With r2SCAN, we obtain for K2Mn2US6 in C2/m a states at the Fermi level per eV per atom of its element (Mn 3d) of 0.24, a states at the Fermi level per eV per atom of its element (U 6d) of 0.021, a states at the Fermi level per eV per atom of its element (U 5f) of 0.15 and a states at the Fermi level per eV per atom of its element (S 3p) of 0.16.